Relaxed structures from a DFT study of these cases:
- a Si vacancy with added 2 H near the interface of pseudomorphic Si0.75Ge0.25 on Si(001)
- a Si vacancy near the interface of pseudomorphic Si0.75Ge0.25 on Si(001)

They can include metastable forms and reference structures, such as a clean host or a free molecule. Learned potentials proposed many of the starting structures, and made any amorphous part.

A periodic cell (Ge30H2Si209), relaxed in HSE06:
241
Lattice="12.174 0 0 0 12.174 0 0 0 32.9198" pbc="T T T"
Si 7.916 0.598 0.681
Si 11.566 1.855 0.682
Si 3.042 3.028 0.703
Si 6.681 4.286 0.686
Ge 10.343 5.473 0.709
Si 1.831 6.684 0.702
Si 5.468 7.927 0.703
Ge 9.117 9.137 0.706
Ge 0.629 10.306 0.679
Si 4.27 11.565 0.709
Si 2.411 4.846 2.048
Si 6.107 6.109 2.049
Ge 0.014 0.025 2.074
Si 3.66 1.212 2.075
Ge 7.312 2.44 2.079
Si 10.969 3.628 2.098
Si 9.749 7.311 2.11
Si 1.233 8.48 2.099
Si 4.856 9.741 2.083
Si 8.472 10.981 2.084
Si 0.608 4.269 3.442
Ge 4.249 5.496 3.431
Si 7.912 6.709 3.43
Si 1.863 0.602 3.458
Si 5.47 1.792 3.457
Si 9.167 3.022 3.475
Si 11.58 7.898 3.46
Si 3.038 9.14 3.462
Si 6.669 10.356 3.456
Ge 10.311 11.575 3.49
Si 6.089 0.002 4.842
Ge 8.534 4.874 4.846
Si 0.007 6.076 4.823
Si 3.61 7.322 4.831
Si 7.298 8.519 4.779
Si 10.988 9.717 4.816
Si 2.469 10.976 4.828
Si 9.72 1.24 4.902
Ge 1.199 2.423 4.855
Ge 4.866 3.621 4.87
Si 7.885 0.637 6.232
Si 10.401 5.457 6.224
Si 1.81 6.685 6.198
Ge 5.482 7.886 6.194
Ge 9.147 9.094 6.178
Ge 0.625 10.369 6.233
Si 4.264 11.618 6.208
Si 11.534 1.822 6.28
Si 3.018 3.032 6.264
Si 6.706 4.247 6.255
Si 3.654 1.229 7.626
Si 7.296 2.439 7.625
Si 10.95 3.655 7.639
Si 2.389 4.863 7.569
Si 6.079 6.05 7.608
Si 9.763 7.258 7.561
Si 1.222 8.488 7.585
Ge 4.892 9.785 7.604
Ge 8.544 10.966 7.622
Si 0.002 0.028 7.66
Si 4.214 5.415 8.908
Si 7.952 6.67 8.891
Si 1.846 0.614 9.005
Si 5.473 1.858 8.994
Si 9.11 3.052 8.999
Si 0.609 4.261 8.996
Ge 11.559 7.92 8.998
Ge 3.028 9.119 9.009
Si 6.715 10.348 9.02
Si 10.368 11.591 9.04
Si 8.467 4.903 10.318
Ge 6.118 0.028 10.396
Si 9.71 1.242 10.377
Si 1.255 2.446 10.358
Si 4.844 3.683 10.355
Si 0.026 6.075 10.38
Ge 3.681 7.197 10.387
Ge 7.341 8.456 10.356
Si 10.954 9.77 10.412
Si 2.4 10.957 10.388
Ge 11.581 1.81 11.748
Si 6.543 4.684 11.652
Ge 10.3 5.546 11.727
Si 5.669 7.387 11.701
Si 7.894 0.794 11.807
Si 3.061 3.003 11.756
Si 1.822 6.637 11.789
Si 9.122 9.216 11.776
Si 0.617 10.329 11.773
Ge 4.283 11.408 11.789
Si 3.637 1.151 13.136
Si 7.209 2.747 13.086
Si 9.738 7.401 13.146
Si 1.276 8.506 13.12
Ge 5.004 9.39 13.147
Si 8.502 11.063 13.14
Ge 10.913 3.679 13.171
Si 2.397 4.803 13.155
Si 0.01 12.133 13.157
H 5.236 5.799 13.786
H 6.894 6.411 13.815
Si 1.833 0.557 14.511
Ge 5.465 1.867 14.504
Si 9.038 3.126 14.524
Si 0.601 4.242 14.529
Ge 11.594 7.965 14.517
Si 3.067 9.059 14.538
Si 6.744 10.329 14.531
Si 10.344 11.574 14.509
Si 4.095 5.418 14.649
Si 8.056 6.787 14.651
Ge 9.688 1.248 15.883
Ge 1.222 2.404 15.916
Ge 0.017 6.074 15.941
Si 10.951 9.79 15.923
Si 2.459 10.921 15.875
Si 6.08 12.154 15.877
Si 4.836 3.648 15.976
Si 8.537 4.903 15.961
Si 3.619 7.291 15.97
Si 7.354 8.577 15.971
Si 7.867 0.59 17.285
Si 11.537 1.832 17.303
Si 3.045 3.034 17.339
Si 6.687 4.284 17.288
Si 10.343 5.469 17.336
Si 5.49 7.919 17.274
Si 9.164 9.161 17.326
Si 0.623 10.359 17.263
Si 4.258 11.563 17.254
Si 1.835 6.704 17.357
Si 12.172 0 18.641
Si 7.29 2.438 18.635
Si 4.869 9.745 18.633
Si 3.652 1.195 18.657
Si 10.957 3.647 18.68
Si 2.433 4.863 18.688
Si 6.085 6.101 18.656
Si 9.748 7.316 18.67
Si 1.205 8.545 18.665
Si 8.522 10.975 18.671
Si 1.819 0.606 20.012
Si 5.476 1.825 20.01
Si 9.117 3.036 20.012
Si 0.606 4.259 20.038
Si 4.266 5.484 20.024
Si 7.912 6.705 20.016
Si 11.566 7.923 20.031
Si 3.045 9.144 20.008
Si 6.689 10.349 20.01
Si 10.353 11.574 20.018
Si 6.087 0.002 21.371
Si 9.74 1.221 21.378
Si 1.219 2.43 21.382
Si 4.871 3.652 21.375
Si 8.517 4.87 21.369
Si 0 6.093 21.384
Si 3.649 7.315 21.372
Si 7.298 8.527 21.376
Si 10.949 9.747 21.383
Si 2.431 10.96 21.376
Si 7.913 0.605 22.733
Si 11.564 1.829 22.738
Si 3.045 3.046 22.735
Si 6.696 4.261 22.733
Si 10.343 5.479 22.732
Si 1.828 6.702 22.736
Si 5.474 7.917 22.734
Si 9.123 9.135 22.738
Si 0.606 10.351 22.737
Si 4.259 11.572 22.731
Si 12.171 0.003 24.096
Si 3.652 1.221 24.094
Si 7.306 2.433 24.091
Si 10.956 3.656 24.095
Si 2.435 4.873 24.092
Si 6.085 6.088 24.09
Si 9.735 7.305 24.092
Si 1.214 8.525 24.096
Si 4.867 9.744 24.091
Si 8.519 10.959 24.099
Si 4.261 5.479 25.45
Si 1.825 0.614 25.452
Si 5.479 1.827 25.45
Si 9.13 3.042 25.451
Si 0.609 4.266 25.452
Si 7.911 6.695 25.451
Si 11.561 7.914 25.452
Si 3.042 9.136 25.45
Si 6.691 10.349 25.453
Si 10.346 11.567 25.456
Si 6.084 0.001 26.811
Si 9.739 1.22 26.815
Si 1.218 2.441 26.812
Si 4.87 3.653 26.808
Si 8.518 4.867 26.81
Si 12.172 6.089 26.813
Si 3.651 7.307 26.805
Si 7.304 8.521 26.809
Si 10.955 9.74 26.812
Si 2.434 10.962 26.809
Si 7.909 0.609 28.169
Si 11.567 1.832 28.172
Si 3.046 3.047 28.169
Si 6.692 4.258 28.17
Si 10.344 5.474 28.168
Si 1.827 6.7 28.167
Si 5.477 7.91 28.163
Si 9.128 9.132 28.17
Si 0.61 10.35 28.167
Si 4.258 11.569 28.171
Si 0.005 0.002 29.525
Si 3.653 1.223 29.531
Si 7.299 2.432 29.531
Si 10.956 3.654 29.537
Si 2.438 4.875 29.525
Si 6.078 6.084 29.526
Si 9.732 7.3 29.523
Si 1.221 8.526 29.527
Si 4.871 9.736 29.519
Si 8.519 10.959 29.529
Si 1.828 0.61 30.889
Si 5.475 1.827 30.898
Si 9.124 3.039 30.889
Si 0.618 4.266 30.887
Si 4.257 5.48 30.896
Si 7.901 6.696 30.88
Si 11.562 7.906 30.872
Si 3.054 9.125 30.884
Si 6.689 10.35 30.884
Si 10.351 11.573 30.88
Si 1.222 2.439 32.247
Si 8.494 4.866 32.233
Si 0.02 6.098 32.241
Si 7.271 8.516 32.236
Si 10.951 9.734 32.212
Si 2.475 10.961 32.233
Si 9.743 1.217 32.253
Si 4.859 3.653 32.259
Si 3.65 7.305 32.262
Si 6.087 12.17 32.254

A periodic cell (Ge30H2Si209, charge -1, net moment 1 μB), relaxed in HSE06:
241
Lattice="12.174 0 0 0 12.174 0 0 0 32.9198" pbc="T T T"
Si 7.914 0.6 0.682
Si 11.564 1.856 0.686
Si 3.039 3.031 0.706
Si 6.679 4.289 0.687
Ge 10.343 5.476 0.711
Si 1.83 6.684 0.704
Si 5.468 7.928 0.704
Ge 9.119 9.137 0.71
Ge 0.629 10.308 0.684
Si 4.27 11.565 0.71
Ge 0.013 0.026 2.081
Si 3.661 1.214 2.076
Ge 7.311 2.444 2.081
Si 10.97 3.632 2.101
Si 2.409 4.849 2.054
Si 6.106 6.111 2.052
Si 9.749 7.311 2.117
Si 1.231 8.478 2.103
Si 4.855 9.74 2.085
Si 8.469 10.982 2.085
Ge 4.249 5.497 3.438
Si 7.911 6.711 3.436
Si 1.866 0.606 3.461
Si 5.469 1.795 3.46
Si 9.166 3.029 3.477
Si 0.606 4.273 3.452
Si 11.581 7.896 3.47
Si 3.038 9.135 3.463
Si 6.668 10.355 3.46
Ge 10.306 11.573 3.494
Si 6.088 0.002 4.841
Si 0.007 6.077 4.843
Si 3.612 7.322 4.84
Si 7.294 8.518 4.787
Si 10.978 9.713 4.823
Si 2.467 10.973 4.823
Si 9.719 1.246 4.898
Ge 1.208 2.428 4.861
Ge 4.869 3.623 4.878
Ge 8.533 4.878 4.854
Si 7.885 0.643 6.228
Si 10.394 5.462 6.242
Si 1.817 6.683 6.215
Ge 5.481 7.884 6.208
Ge 9.139 9.086 6.195
Ge 0.621 10.368 6.228
Si 4.26 11.612 6.202
Si 11.537 1.824 6.273
Si 3.024 3.041 6.279
Si 6.707 4.251 6.267
Si 3.657 1.222 7.619
Si 7.299 2.438 7.629
Si 10.957 3.65 7.637
Si 2.417 4.873 7.604
Si 6.079 6.05 7.627
Si 9.734 7.249 7.597
Si 1.216 8.495 7.586
Ge 4.885 9.787 7.61
Ge 8.538 10.975 7.619
Si 0 0.03 7.653
Si 7.926 6.656 8.948
Si 1.841 0.624 8.997
Si 5.467 1.857 8.988
Si 9.123 3.046 8.997
Si 0.613 4.266 8.997
Si 4.24 5.429 8.964
Ge 11.555 7.916 9
Ge 3.016 9.122 9.014
Si 6.717 10.348 9.019
Si 10.371 11.584 9.033
Si 8.441 4.85 10.345
Ge 6.116 0.029 10.387
Si 9.714 1.227 10.372
Si 1.26 2.454 10.359
Si 4.891 3.666 10.377
Si 0.025 6.076 10.385
Ge 3.712 7.246 10.419
Ge 7.29 8.469 10.381
Si 10.95 9.765 10.413
Si 2.394 10.975 10.38
Ge 11.585 1.806 11.742
Si 3.065 3.04 11.747
Si 6.583 4.559 11.744
Ge 10.293 5.522 11.716
Si 7.92 0.715 11.808
Si 1.826 6.663 11.779
Si 5.633 7.504 11.82
Si 9.118 9.182 11.767
Si 0.614 10.337 11.766
Ge 4.255 11.491 11.789
Si 3.622 1.206 13.133
Si 7.248 2.637 13.054
Si 2.401 4.834 13.145
Si 9.733 7.373 13.134
Si 1.272 8.52 13.118
Ge 4.963 9.51 13.117
Si 8.514 11.011 13.139
Ge 10.918 3.67 13.169
Si 0.009 12.135 13.156
H 5.24 5.823 13.743
H 6.884 6.406 13.774
Si 1.831 0.569 14.508
Ge 5.479 1.859 14.495
Si 9.04 3.099 14.511
Si 0.608 4.248 14.516
Ge 11.586 7.963 14.503
Si 3.064 9.093 14.529
Si 6.727 10.344 14.526
Si 10.345 11.565 14.506
Si 4.115 5.437 14.626
Si 8.036 6.773 14.629
Ge 9.695 1.241 15.882
Ge 1.222 2.413 15.911
Si 8.533 4.893 15.938
Ge 0.017 6.077 15.929
Si 3.623 7.307 15.946
Si 7.341 8.572 15.946
Si 10.949 9.785 15.918
Si 2.448 10.932 15.877
Si 6.081 12.159 15.882
Si 4.847 3.656 15.95
Si 7.869 0.597 17.284
Si 11.54 1.833 17.3
Si 3.057 3.039 17.321
Si 6.688 4.285 17.277
Si 10.338 5.466 17.317
Si 1.841 6.712 17.338
Si 5.487 7.922 17.264
Si 9.15 9.161 17.308
Si 0.617 10.363 17.262
Si 4.257 11.564 17.251
Si 12.17 0.003 18.64
Si 3.654 1.2 18.648
Si 7.292 2.444 18.632
Si 6.085 6.104 18.644
Si 4.867 9.745 18.628
Si 10.956 3.651 18.671
Si 2.438 4.869 18.671
Si 9.742 7.315 18.653
Si 1.206 8.546 18.656
Si 8.519 10.974 18.662
Si 1.822 0.609 20.006
Si 5.477 1.829 20.005
Si 9.117 3.042 20.007
Si 0.609 4.264 20.023
Si 4.266 5.487 20.015
Si 7.911 6.707 20.007
Si 11.562 7.924 20.017
Si 3.044 9.145 20.002
Si 6.687 10.351 20.004
Si 10.349 11.575 20.013
Si 6.087 0.004 21.366
Si 9.738 1.224 21.373
Si 1.219 2.435 21.373
Si 4.87 3.655 21.368
Si 8.517 4.875 21.363
Si -0.001 6.095 21.374
Si 3.649 7.315 21.366
Si 7.298 8.529 21.369
Si 10.949 9.747 21.374
Si 2.432 10.962 21.37
Si 7.912 0.609 22.729
Si 11.564 1.832 22.731
Si 3.044 3.049 22.729
Si 6.695 4.264 22.728
Si 10.344 5.482 22.726
Si 1.826 6.704 22.73
Si 5.474 7.919 22.729
Si 9.123 9.136 22.732
Si 0.605 10.353 22.73
Si 4.259 11.574 22.727
Si 12.171 0.005 24.09
Si 3.651 1.223 24.089
Si 7.305 2.437 24.087
Si 10.955 3.659 24.089
Si 2.433 4.875 24.087
Si 6.084 6.091 24.087
Si 9.735 7.307 24.087
Si 1.214 8.527 24.09
Si 4.867 9.746 24.087
Si 8.518 10.961 24.094
Si 1.824 0.616 25.448
Si 5.478 1.829 25.447
Si 9.129 3.045 25.448
Si 0.608 4.268 25.448
Si 4.259 5.482 25.446
Si 7.911 6.697 25.447
Si 11.561 7.916 25.448
Si 3.041 9.138 25.446
Si 6.691 10.351 25.45
Si 10.346 11.569 25.451
Si 6.083 0.003 26.808
Si 9.738 1.222 26.812
Si 1.216 2.442 26.808
Si 4.868 3.655 26.805
Si 8.517 4.869 26.808
Si 12.171 6.091 26.81
Si 3.65 7.309 26.803
Si 7.304 8.523 26.806
Si 10.955 9.742 26.809
Si 2.433 10.964 26.806
Si 7.908 0.611 28.168
Si 11.566 1.833 28.171
Si 3.045 3.049 28.167
Si 6.691 4.26 28.168
Si 10.343 5.476 28.167
Si 1.826 6.702 28.165
Si 5.477 7.912 28.161
Si 9.128 9.134 28.168
Si 0.61 10.352 28.165
Si 4.257 11.57 28.169
Si 0.004 0.004 29.525
Si 3.651 1.224 29.53
Si 7.298 2.433 29.53
Si 10.955 3.656 29.536
Si 2.436 4.877 29.524
Si 6.077 6.086 29.524
Si 9.731 7.302 29.522
Si 1.22 8.528 29.526
Si 4.871 9.738 29.518
Si 8.519 10.961 29.529
Si 1.828 0.612 30.89
Si 5.474 1.829 30.898
Si 9.123 3.041 30.889
Si 0.616 4.267 30.887
Si 4.255 5.482 30.895
Si 7.9 6.698 30.88
Si 11.562 7.909 30.872
Si 3.054 9.127 30.885
Si 6.69 10.351 30.884
Si 10.351 11.575 30.881
Si 1.22 2.44 32.249
Si 8.493 4.868 32.234
Si 0.019 6.099 32.241
Si 7.272 8.517 32.238
Si 10.951 9.736 32.214
Si 2.474 10.962 32.235
Si 9.742 1.219 32.255
Si 4.857 3.655 32.26
Si 3.649 7.306 32.263
Si 6.086 12.172 32.254

A periodic cell (Ge30H2Si209, charge -2), relaxed in HSE06:
241
Lattice="12.174 0 0 0 12.174 0 0 0 32.9198" pbc="T T T"
Si 7.914 0.601 0.686
Si 11.566 1.856 0.692
Si 3.039 3.032 0.711
Si 6.681 4.289 0.69
Ge 10.345 5.477 0.715
Si 1.831 6.683 0.707
Si 5.471 7.926 0.706
Ge 9.122 9.136 0.715
Ge 0.633 10.308 0.692
Si 4.273 11.564 0.715
Ge 0.015 0.027 2.091
Si 3.664 1.215 2.079
Ge 7.312 2.445 2.086
Si 10.973 3.634 2.107
Si 2.409 4.851 2.063
Si 6.108 6.111 2.058
Si 9.753 7.311 2.125
Si 1.233 8.476 2.109
Si 4.858 9.738 2.089
Si 8.469 10.982 2.088
Ge 4.251 5.497 3.445
Si 7.913 6.712 3.443
Si 1.873 0.608 3.468
Si 5.471 1.795 3.466
Si 9.169 3.032 3.481
Si 0.606 4.277 3.463
Si 11.584 7.894 3.481
Si 3.042 9.13 3.467
Si 6.671 10.35 3.465
Ge 10.305 11.569 3.499
Si 6.09 0 4.843
Si 7.295 8.515 4.799
Si 10.973 9.71 4.832
Si 2.467 10.968 4.823
Si 9.723 1.247 4.898
Ge 1.221 2.435 4.871
Ge 4.873 3.625 4.887
Ge 8.537 4.88 4.862
Si 0.009 6.079 4.864
Si 3.615 7.32 4.852
Si 7.892 0.639 6.225
Si 1.824 6.684 6.235
Ge 5.482 7.884 6.224
Ge 9.139 9.079 6.212
Ge 0.621 10.365 6.228
Si 4.262 11.6 6.199
Si 11.546 1.821 6.27
Si 3.033 3.055 6.3
Si 6.711 4.255 6.276
Si 10.388 5.469 6.263
Si 3.651 1.208 7.609
Si 7.308 2.433 7.623
Si 10.979 3.646 7.633
Si 2.441 4.889 7.645
Si 6.084 6.049 7.645
Si 9.718 7.247 7.636
Si 1.216 8.502 7.595
Ge 4.879 9.786 7.625
Ge 8.535 10.975 7.626
Si 0.002 0.027 7.653
Si 1.837 0.626 8.999
Si 5.47 1.823 8.964
Si 9.152 3.018 8.979
Si 0.618 4.276 9.014
Si 4.262 5.472 9.02
Si 7.899 6.667 9
Ge 11.559 7.916 9.012
Ge 3.013 9.108 9.031
Si 6.723 10.328 9.027
Si 10.379 11.567 9.035
Si 4.859 3.614 10.341
Si 8.523 4.829 10.319
Ge 6.115 0.013 10.386
Si 9.732 1.207 10.374
Si 1.258 2.456 10.366
Si 0.036 6.085 10.409
Ge 7.247 8.483 10.447
Si 10.95 9.756 10.431
Si 2.388 10.981 10.378
Ge 3.788 7.306 10.502
Si 6.723 4.154 11.647
Si 7.955 0.613 11.802
Ge 11.59 1.802 11.753
Si 3.052 3.062 11.764
Ge 10.309 5.541 11.754
Si 1.849 6.694 11.779
Si 9.131 9.133 11.783
Si 0.617 10.34 11.774
Ge 4.227 11.555 11.789
Si 5.646 7.625 12.031
H 6.34 5.398 12.378
Si 3.608 1.241 13.144
Si 7.325 2.445 13.13
Si 2.424 4.871 13.148
Si 1.256 8.525 13.133
Ge 4.927 9.641 13.135
Ge 10.929 3.667 13.177
Si 9.624 7.33 13.203
Si 8.528 10.948 13.156
Si 0.009 12.132 13.166
H 5.364 5.882 13.866
Si 7.681 6.682 14.364
Si 1.827 0.577 14.519
Ge 5.467 1.839 14.528
Si 0.626 4.263 14.517
Ge 11.54 7.951 14.483
Si 3.052 9.113 14.536
Si 10.345 11.563 14.518
Si 9.065 3.121 14.555
Si 4.156 5.454 14.624
Si 6.726 10.341 14.557
Si 8.48 5.006 15.843
Ge 9.706 1.245 15.899
Ge 1.222 2.424 15.917
Ge 12.172 6.086 15.927
Si 3.627 7.316 15.943
Si 7.347 8.474 15.855
Si 10.939 9.771 15.92
Si 2.436 10.937 15.893
Si 6.089 12.15 15.913
Si 4.854 3.668 15.958
Si 5.504 7.928 17.241
Si 7.875 0.606 17.302
Si 11.546 1.837 17.314
Si 3.063 3.039 17.321
Si 6.716 4.299 17.252
Si 10.295 5.458 17.276
Si 1.835 6.715 17.322
Si 9.108 9.139 17.265
Si 0.603 10.363 17.267
Si 4.254 11.557 17.265
Si 12.169 0.003 18.647
Si 7.299 2.464 18.627
Si 6.082 6.104 18.626
Si 9.735 7.312 18.624
Si 4.873 9.733 18.625
Si 8.519 10.956 18.646
Si 3.655 1.202 18.653
Si 10.948 3.669 18.659
Si 2.437 4.874 18.663
Si 1.205 8.544 18.653
Si 1.823 0.609 20.009
Si 5.484 1.836 20
Si 9.122 3.048 20.006
Si 0.606 4.265 20.014
Si 4.269 5.489 20.005
Si 7.909 6.708 19.991
Si 11.551 7.92 20
Si 3.046 9.141 19.998
Si 6.689 10.352 20
Si 10.341 11.571 20.008
Si 6.09 0.007 21.36
Si 9.737 1.225 21.367
Si 1.219 2.439 21.37
Si 4.87 3.659 21.364
Si 8.515 4.881 21.358
Si 12.17 6.097 21.364
Si 3.649 7.313 21.363
Si 7.299 8.527 21.362
Si 10.948 9.744 21.366
Si 2.435 10.959 21.368
Si 7.913 0.611 22.726
Si 11.563 1.833 22.726
Si 3.045 3.049 22.726
Si 6.696 4.267 22.724
Si 10.343 5.484 22.721
Si 1.823 6.704 22.723
Si 5.476 7.919 22.724
Si 9.123 9.136 22.727
Si 0.605 10.35 22.724
Si 4.262 11.575 22.723
Si 12.172 0.005 24.085
Si 3.653 1.224 24.087
Si 7.305 2.439 24.084
Si 10.955 3.66 24.085
Si 2.433 4.876 24.083
Si 6.084 6.092 24.085
Si 9.736 7.308 24.085
Si 1.215 8.527 24.088
Si 4.869 9.747 24.083
Si 8.52 10.961 24.09
Si 1.825 0.616 25.445
Si 5.48 1.829 25.446
Si 9.13 3.046 25.446
Si 0.607 4.269 25.445
Si 4.259 5.483 25.444
Si 7.912 6.697 25.446
Si 11.562 7.917 25.447
Si 3.043 9.138 25.444
Si 6.693 10.351 25.448
Si 10.347 11.57 25.449
Si 6.085 0.003 26.808
Si 9.739 1.222 26.811
Si 1.216 2.442 26.806
Si 4.869 3.656 26.804
Si 8.518 4.87 26.807
Si 12.172 6.092 26.809
Si 3.651 7.31 26.802
Si 7.305 8.524 26.806
Si 10.956 9.744 26.808
Si 2.435 10.964 26.805
Si 7.91 0.611 28.169
Si 11.567 1.833 28.17
Si 3.045 3.049 28.166
Si 6.692 4.26 28.168
Si 10.345 5.477 28.167
Si 1.828 6.703 28.165
Si 5.478 7.913 28.161
Si 9.13 9.135 28.168
Si 0.611 10.353 28.165
Si 4.258 11.57 28.169
Si 0.006 0.005 29.526
Si 3.652 1.225 29.531
Si 7.299 2.434 29.532
Si 10.956 3.656 29.537
Si 2.437 4.877 29.525
Si 6.079 6.087 29.526
Si 9.734 7.303 29.523
Si 1.222 8.529 29.527
Si 4.873 9.738 29.52
Si 8.522 10.962 29.531
Si 1.829 0.612 30.892
Si 5.474 1.83 30.9
Si 9.124 3.041 30.892
Si 0.617 4.267 30.889
Si 4.257 5.482 30.897
Si 7.903 6.698 30.881
Si 11.565 7.91 30.875
Si 3.056 9.127 30.887
Si 6.692 10.351 30.886
Si 10.353 11.575 30.884
Si 8.495 4.868 32.237
Si 0.021 6.1 32.243
Si 7.275 8.516 32.241
Si 10.955 9.737 32.219
Si 2.477 10.962 32.239
Si 9.744 1.22 32.259
Si 1.221 2.44 32.253
Si 4.857 3.656 32.264
Si 3.651 7.306 32.266
Si 6.087 12.173 32.256
